Calculated properties

Ag2Pt2AlGa (Pm) by MS-B86bl → calculated bandgap energy 0.00 eV
TlInSe (C2/m) by PBEsol → calculated bandgap energy 0.00 eV